* SrBaNa₂Sb₂ [#115]: DFT (PBEsol) B_0 25 GPa
* AgPSe [#62]: PET-OMAD-S (machine-learned potential) B_0 58 GPa